amorphous InZnO_x (In/Zn = 1/1), O atom (bonded to 2 In and 2 Zn; 3.61 Å from the defect) at interstitial H (charge -1; as H on metal; nearest metals Zn at 1.6 Å, Zn at 1.7 Å, In at 3.3 Å, Zn at 3.5 Å and In at 3.6 Å)
functional: HSE06 on r2SCAN geometries
remark: such values missed their lab check; a learned potential made the glass; usually not the lowest form at this charge
quadrupole coupling C_Q of ¹⁷O: -3.26 MHz